Within HSE06+BSE, B-tantala in C2/c, monoclinic (-0.5% equibiaxial strain in (001)) is found to have a lowest dipole-allowed exciton energy of 4.428 eV and a n at 589 nm including e–h interaction of 2.405. In the lab, unstrained Ta2O5 (phase not stated) shows a refractive index of 2.27 (at 488 nm).
Within HSE06+BSE, MgHfF6 in Fm-3m, cubic is found to have a lowest dipole-allowed exciton energy of 7.176 eV and a n at 589 nm including e–h interaction of 1.451.